Calculations on an O atom (bonded to 1 In, 1 Ga and 2 Zn; to 1 In and 3 Zn without the defect; 3.07 Å from the defect) at interstitial H (charge -1; as H on metal; nearest metals Zn at 1.6 Å, Zn at 1.7 Å, In at 3.2 Å, In at 3.4 Å and Zn at 3.4 Å) in a-InGaZnO₄ at a low density of 5.53 g/cm³ with r2SCAN (remark: such values missed their lab check; a learned potential made the glass; usually not the lowest form at this charge) yield an oxygen-17 quadrupolar coupling C_Q of -2.92 MHz and a quadrupolar asymmetry parameter ηQ of 0.42.

Calculations on an O atom (bonded to 1 In and 2 Ga; 2.93 Å from the defect) at an O vacancy holding one H (charge +1; as H on metal; the missing O was bonded to 1 In, 1 Ga and 1 Zn; nearest metals Zn at 1.8 Å, In at 2.2 Å, Ga at 2.7 Å, Zn at 3.3 Å and Zn at 3.7 Å) in amorphous oxide with a metal composition of In:Ga:Zn = 1:3:2 with HSE06 on r2SCAN geometries (remark: such values missed their lab check; a learned potential made the glass) yield an oxygen-17 quadrupolar coupling C_Q of 5.14 MHz.

With HSE06 on r2SCAN geometries, we obtain for an O atom (bonded to 2 In, 1 Ga and 1 Zn; 2.81 Å from the defect) at interstitial H (charge -1; as H on metal; nearest metals Ga at 1.6 Å, Zn at 1.9 Å, Zn at 2.3 Å, In at 3.0 Å and Zn at 3.2 Å) in amorphous oxide with a metal composition of In:Ga:Zn = 1:1:2 (remark: such values missed their lab check; a learned potential made the glass; usually not the lowest form at this charge; includes a lasting rearrangement of the glass) an oxygen-17 quadrupolar coupling C_Q of -2.17 MHz.